Computed values

Compound & Space group & System & Functional & Remark & Volume [Å^3/atom] \\
\hline
CaV2O6 & C2/m & +0.5% uniaxial strain along [001] & r2SCAN meta-GGA & doubtful: two programs disagree under PBEsol & 14.2 \\
CsRbNa$_2$Ti$_2$O$_6$ & Amm2 & +1.2% uniaxial strain along [100] & MACE-MPA-0 (machine-learned potential) & - & 16.2 \\